Formula & System & Functional & Remark & Magnetic moment of the Co solute [μB] \\
\hline
fcc Ir Σ5(001) twist GB with Co solute & substitutional at Ir site, 2.71 solute atoms/nm² & r²SCAN & the functionals differ on the solute's moment & 1.86 \\
Co substituting for Ni at the Σ5 (210)[001] symmetric tilt grain boundary in CsCl-type NiAl & 2.73 solute atoms per nm² & GGA-PBEsol & the solute's site lies off the boundary plane; the functionals differ on the solute's moment & 0.00 \\
Σ7 (321) symmetric tilt boundary about [-111] in CsCl-type RuAl with cobalt in place of aluminum & 1.0 at/nm² of solute & GGA-PBEsol & - & 1.20 \\